{"formula": "a free-standing (001) film of 6 cation layers cut from polar orthorhombic (Pca21) HfO2", "case": "polar axis c, 1×2 cell, with 2 × (OH⁻ added on the positive face and H⁺ added on the negative face), doped with 1 Ti for Hf per 52 Å² cell, dopants in the middle layers", "xc": "LDA on r2SCAN+rVV10 geometries", "remark": "not checked against measurements; sensitive to the arrangement of H; its sign can depend on which middle layer the dopants took", "E_vac offset change vs. undoped film (P+ face minus P− face) [eV]": -0.01}
{"formula": "polar Pca2₁ phase of ZrO₂ with 3.12 cat.% Ba and compensating vacancies on 1.56% of O sites", "case": "(111) film, equibiaxial strain +2%, one SQS realization, cell contents Zr₃₁BaO₆₃", "xc": "r2SCAN+rVV10", "Ba effective coordination number": 7.0, "average bond distance of Ba to its bonded neighbors [Å]": 2.613, "Zr effective coordination number": 6.5, "average bond distance of Zr to its bonded neighbors [Å]": 2.150, "O effective coordination number": 3.3, "average bond distance of O to its bonded neighbors [Å]": 2.151}